{"compound": "ZrGeO4", "space_group": "C2/m", "system": "(100) surface, 5.6 Å film", "method": "HSE06@PBE", "electron affinity χ [eV]": 2.6}
{"compound": "wurtzite mercury telluride", "space_group": "No. 186", "system": "(10-10) surface, 15.9 Å thin film", "method": "PBE", "electron affinity χ [eV]": 4.6, "experiment": "HgTe (F-43m): electron affinity = 5.5 eV"}
{"compound": "tetragonal RbCuTe", "space_group": "No. 129", "system": "(100) surface, 7.1 Å thin film", "method": "PBE", "electron affinity χ [eV]": 2.1}
{"compound": "rhombohedral In2CS", "space_group": "No. 160", "system": "(11-20) surface, 7.7 Å thin film", "method": "r2SCAN", "electron affinity χ [eV]": 4.3}
{"compound": "rhombohedral B2NP", "space_group": "No. 160", "system": "(11-20) surface, 8.7 Å thin film", "method": "HSE03", "electron affinity χ [eV]": 4.3}
{"compound": "MgGeN2", "space_group": "P3m1", "system": "(11-20) surface, 4.9 Å film", "method": "PBE+D3(BJ)", "electron affinity χ [eV]": 4.3}
{"compound": "GaS", "system": "sheet", "method": "PBE", "electron affinity χ [eV]": 3.9}
{"compound": "SiO2", "system": "(100) film, about 13 Å thick", "method": "HSE06@PBE", "electron affinity χ [eV]": 3.4}